HfBr4 adsorbed on bare RuO2(110), coverage 0.85 per nm², intact
functional: r²SCAN+rVV10
remark: partly dissociated, with a bond stretched by over 18%; the slab's magnetism is unchecked; the slab's magnetism is probably much exaggerated; at best metastable, as a reacted form is lower in r2SCAN+rVV10
shortest Br(adsorbate)-Ru(surface) bond length: 2.56 Å
shortest Hf(adsorbate)-O(surface) bond length: 2.07 Å
largest-magnitude change in Br-Hf bond length on adsorption (signed): 0.544 Å

bromine atom bound to the bare ruthenium(0001) surface, adsorbate density 0.99 nm^-2
functional: vdW-DF2
shortest Br(adsorbate)-Ru(surface) bond length: 2.73 Å